Calculated properties

r²SCAN+rVV10 run on parallel-plate capacitor of wurtzite-type Al0.67Sc0.33N(0001) with both Pt(111) plates grounded, 8 cation planes thick, ordered alloy with zigzag chains of the rarer cation, fcc Pt strained to fit the film, abrupt single-domain model, with Ta in place of the metal of the electrode's first plane at its top interface, polarized toward the top interface, planes counted from the interface that the polarization points away from (remark: not checked against measurements; an electrode reconstructed) finished: electronic density of states D(E_F) in cation layer 7 = 0.0081 per eV per cation, electronic density of states D(E_F) in cation layer 8 = 0.026 per eV per cation
PBEsol run on (Bi, F) co-doped rutile TiO2 with 1 Bi replacing Ti and 1 F replacing O in 16 formula units, most stable configuration found, cell and ions fully relaxed, P1 symmetry, ideal rutile axes (a ≤ b) (remark: the same calculation in r2SCAN+rVV10 missed its lab check; the rutile cell can't hold a distortion that may lower it; functionals disagree on whether it's polar; the cell is polar, so this may be a frozen ferroelectric's response; undoped rutile TiO2 comes out much too soft) finished: polar soft-mode frequency ω_SM along a = 62 1/cm, soft-mode frequency ω_s in the b direction = 62 1/cm, soft-mode frequency (E ∥ c) = 42 1/cm, soft-mode fraction of the ionic dielectric tensor component ε_ion,aa = 0.58, proportion of the ionic dielectric response along b arising from the soft phonon = 0.56, ratio of the soft-mode dielectric strength to the ionic permittivity along c = 0.69
rev-vdW-DF2 run on the reaction 5 MoOCl4(g) + 26 SiH2I2(g) → Mo5Si3(s) + 5 SiCl4(g) + 13 SiI4(g) + 5 SiO(g) + 26 H2(g) (remark: this method missed its lab check, putting depositions too far uphill) finished: reaction energy (electronic) = -8.84 eV, reaction free energy ΔG(T = 200 °C, p_i = 1 bar for each gas) = -17.13 eV, reaction free energy ΔG(T = 300 °C, p_i = 1 bar for each gas) = -18.66 eV, reaction free energy ΔG(T = 400 °C, p_i = 1 bar for each gas) = -20.21 eV
LAK on r²SCAN geometries run on amorphous indium-gallium oxide (2:1 In:Ga), O atom (bonded to 1 In and 2 Ga; 2.86 Å from the defect) at an O vacancy holding one H (charge +1; as H on metal; the missing O was bonded to 2 In and 1 Ga; nearest metals Ga at 1.9 Å, In at 2.1 Å, In at 2.7 Å, In at 3.3 Å and In at 3.5 Å) (remark: such values missed their lab check; a learned potential made the glass) finished: ¹⁷O quadrupole coupling C_Q (eQV_zz/h) = 4.61 MHz
rev-vdW-DF2 run on H atom adsorbed on Rh(211) at a H precoverage of 11.2 nm⁻², supercell area of 1.07 nm² finished: net atoms-in-molecules (AIM) charge of the adsorbate = -0.13 e, work function change upon adsorption, ΔΦ = -0.02 eV, highest harmonic vibrational frequency of the adsorbate = 1322 1/cm
PBEsol with a finer k-mesh on r²SCAN+rVV10 geometries run on short-circuited Ru(0001)/Hf0.5Zr0.5O2(111)/Ru(0001) capacitor with a polar Pca2_1 film, 6 cation planes thick, ordered alloy, hcp Ru strained to fit the film, abrupt single-domain model, polarization counted from cubic fluorite, with Mg in place of all the outermost cations and 1 O removed for each outermost cation at its top interface, at the bottom electrode (remark: the same calculation in r2SCAN+rVV10 missed its lab check; includes any change in the interface's bonding) finished: change in the interfacial barrier E_C − E_F on ferroelectric switching (P away from minus toward the electrode) = -0.22 eV
PBEsol on r²SCAN geometries run on cubic Mo3Si (trimolybdenum silicide) (Pm-3n), molybdenum-site osmium (Os_Mo), rich limits from the elemental reference phases or the onset of spontaneous vacancy formation, neglecting secondary compound phases (remark: not checked against measurements) finished: solution energy of Os under Mo-rich conditions, relative to bulk Os = 0.94 eV, solution energy of Os under Si-rich conditions, relative to bulk Os = 0.44 eV
binary-encounter-Bethe (BEB) theory on G0W0 levels//ωB97X-D3(BJ) run on gaseous W(vinyl)F5, name: pentafluoro(vinyl)tungsten (remark: not checked against measurements) finished: total electron-impact ionization cross section Q_ion(100 eV) = 14.6 Å², total electron-impact ionization cross section Q_ion(200 eV) = 13.0 Å², total electron-impact ionization cross section Q_ion(500 eV) = 8.35 Å², total electron-impact ionization cross section Q_ion(1000 eV) = 5.26 Å²
r²SCAN ΔSCF on r²SCAN+rVV10 geometries run on W(110) with one threefold-site O atom per two top-layer W atoms (2×1 periodicity), O atom (in O2Ru; bonded to Ru, and to 2 W of the surface) of reacted RuO4 (split into O2Ru (on W) and 2 × O (on W)), surface concentration Γ = 0.88 nm⁻² (remark: its lab check passed, but had no case like this; other products may be lower) finished: O 1s core-level binding energy relative to E_F (calibrated against one experimental peak) = 529.98 eV
rev-vdW-DF2 run on pristine NiAl(110), ordered monolayer of the phosphonic acid C6H7O3P (R-PO(OH)2 → RPO3H* + ½ H2, R = phenyl), 4.33 molecules/nm², 2 per cell finished: average number of molecule–surface bonds = 2 per molecule, bond length ⟨r(O_mol–Al_surf)⟩ = 1.90 Å
HSE06 run on wurtzite ZnS with 4.17% Mg on the cation sublattice, σ = 0, monodomain, single SQS configuration, Zn46Mg2S48 (remark: not checked against measurements) finished: piezoelectric modulus e33 = 0.18 C/m2, piezoelectric modulus e31 = -0.14 C/m2, piezoelectric modulus e15 = -0.10 C/m2, effective piezoelectric stress coefficient e31,f of a clamped film = -0.19 C/m2
r²SCAN ΔSCF on r²SCAN+rVV10 geometries run on amorphous SiO2 with 2.1 OSiMe3 and 2.1 OH per nm², Cl atom (in BCl2; bonded to B; one of 2 alike) of reacted BCl3 (split into CH3BCl2 (with CH3 from the slab, with no bond to the surface) and Cl (on Si)), coverage 0.69 per nm² (remark: not checked against measurements; one small patch, and a learned potential made the glass; the surface is metastable, as it has a lower form; other products may be lower) finished: Cl 2p3/2 binding energy shift relative to Cl bonded to B in gas-phase BCl3 = -1.79 eV, initial-state contribution to the Cl 2p3/2 core-level shift relative to Cl bonded to B in gas-phase BCl3 = -0.81 eV, final-state term of ΔBE(Cl 2p3/2) vs. gas-phase BCl3 (reference Cl bonded to B) = -0.98 eV